DFT results

With r²SCAN, we obtain for B2 MnPd (+1.8% shear deformation between [110] and [001]) (remark: not the ground state; without LO-TO splitting) a highest zone-center phonon frequency of 212 cm⁻¹.
Calculations on LaAuS2 (Pnnm, orthorhombic) with GGA-PBEsol (remark: without LO-TO splitting) yield a highest zone-center phonon frequency of 338 cm⁻¹.
Calculations on Al2Tl2TeSe3 (P3m1) with optPBE-vdW (remark: without LO-TO splitting) yield a highest zone-center phonon frequency of 327 cm⁻¹.
Calculations on Ta5Fe (P4/mmm, tetragonal) (-1.2% (100) biaxial strain) with HSE (remark: without LO-TO splitting) yield a highest zone-center phonon frequency of 234 cm⁻¹.